DFT results

r2SCAN meta-GGA predicts that YBC (P-6m2) (remark: doubtful: the cell and its end members may not have kept one structure) has a formation energy referenced to the P6/mmm phases of YB2 and YC2 of -85.36 meV/atom.